With r2SCAN+rVV10, we obtain for K₂NaScBi₂ in Ibam a ⟨q_Bader⟩(K) of 0.76 e, a ⟨q_Bader⟩(Na) of 0.77 e, a ⟨q_Bader⟩(Sc) of 1.50 e and a ⟨q_Bader⟩(Bi) of -1.89 e.

With r2SCAN+U, we obtain for FeVO₃ in P2₁/c a ⟨q_Bader⟩(Fe) of 1.51 e, a ⟨q_Bader⟩(V) of 2.16 e and a ⟨q_Bader⟩(O) of -1.22 e.

With r2SCAN+rVV10, we obtain for BaAl₂Te₄ in I4/m a ⟨q_Bader⟩(Ba) of 1.53 e, a ⟨q_Bader⟩(Al) of 2.00 e and a ⟨q_Bader⟩(Te) of -1.38 e.

Calculations on V₄Ni₅Rh₄ in I4/m with DFT-r2SCAN yield a ⟨q_Bader⟩(V) of 1.19 e, a ⟨q_Bader⟩(Ni) of -0.36 e and a ⟨q_Bader⟩(Rh) of -0.74 e.

With DFT-r2SCAN, we obtain for Rb₂BaP₂O₆ in C2/m a ⟨q_Bader⟩(Rb) of 0.88 e, a ⟨q_Bader⟩(Ba) of 1.68 e, a ⟨q_Bader⟩(P) of 3.02 e and a ⟨q_Bader⟩(O) of -1.58 e.

Calculations on Ti₂PdPt in P4/mmm with DFT-r2SCAN yield a ⟨q_Bader⟩(Ti) of 1.34 e, a ⟨q_Bader⟩(Pd) of -1.06 e and a ⟨q_Bader⟩(Pt) of -1.63 e.

Calculations on Y₆Bi₃SbTe₂ in C2/m with r2SCAN+rVV10 yield a ⟨q_Bader⟩(Y) of 1.70 e, a ⟨q_Bader⟩(Bi) of -1.76 e, a ⟨q_Bader⟩(Sb) of -1.87 e and a ⟨q_Bader⟩(Te) of -1.51 e.

Calculations on La₂ZnP in Cmcm with r2SCAN+rVV10 yield a ⟨q_Bader⟩(La) of 1.45 e, a ⟨q_Bader⟩(Zn) of -1.10 e and a ⟨q_Bader⟩(P) of -1.81 e.

With DFT-r2SCAN, we obtain for Co₆ZnIn₅ in Cmmm a ⟨q_Bader⟩(Co) of -0.25 e, a ⟨q_Bader⟩(Zn) of 0.16 e and a ⟨q_Bader⟩(In) of 0.27 e.

Calculations on C₁₆H₁₈O₂ in C2/c with r2SCAN+rVV10 yield a ⟨q_Bader⟩(C) of 0.10 e, a ⟨q_Bader⟩(H) of 0.04 e and a ⟨q_Bader⟩(O) of -1.16 e.

With r2SCAN+U, we obtain for SrTiF₅ in P2₁/c a ⟨q_Bader⟩(Sr) of 1.76 e, a ⟨q_Bader⟩(Ti) of 2.20 e and a ⟨q_Bader⟩(F) of -0.79 e.

Calculations on Rb₃(B₁₂H₁₂)Cl in R-3m with DFT-r2SCAN yield a ⟨q_Bader⟩(Rb) of 0.88 e, a ⟨q_Bader⟩(B) of 0.50 e, a ⟨q_Bader⟩(H) of -0.65 e and a ⟨q_Bader⟩(Cl) of -0.86 e.

With DFT-r2SCAN, we obtain for ordered MgIn₂.₅Ga₀.₅ in Cmcm a ⟨q_Bader⟩(Mg) of 1.45 e, a ⟨q_Bader⟩(In) of -0.32 e and a ⟨q_Bader⟩(Ga) of -1.29 e.

With DFT-r2SCAN, we obtain for CaRh₂Al₃ in Cmcm a ⟨q_Bader⟩(Ca) of 1.39 e, a ⟨q_Bader⟩(Rh) of -2.85 e and a ⟨q_Bader⟩(Al) of 1.44 e.

Calculations on C₂₈H₁₈N₆O₁₀Zn₂ in P-1 with r2SCAN+rVV10 yield a ⟨q_Bader⟩(Zn) of 1.38 e, a ⟨q_Bader⟩(C) of 0.49 e, a ⟨q_Bader⟩(O) of -1.24 e, a ⟨q_Bader⟩(N) of -1.00 e and a ⟨q_Bader⟩(H) of 0.10 e.

Calculations on KNaUBr₆ in P-31c with r2SCAN+U yield a ⟨q_Bader⟩(K) of 0.87 e, a ⟨q_Bader⟩(Na) of 0.88 e, a ⟨q_Bader⟩(U) of 2.28 e and a ⟨q_Bader⟩(Br) of -0.67 e.